{"compound": "tungsten(V) oxytribromide", "space_group": "Immm", "method": "r²SCAN+D4", "formation energy [eV/atom]": -1.09, "experimental value": "WOBr3 (phase not stated): formation enthalpy = -527 kJ/mol (single crystal)"}